First-principles data

With r²SCAN-D4//ωB97X-D3(BJ), we obtain for the gas-phase dissociative electron attachment e⁻ + V(NtBu)Br3 → V(NtBu)Br2 + Br⁻ (remark: not checked against measurements; the double hybrid and the other functionals disagree) a thermochemical onset at 0 K of -0.11 eV.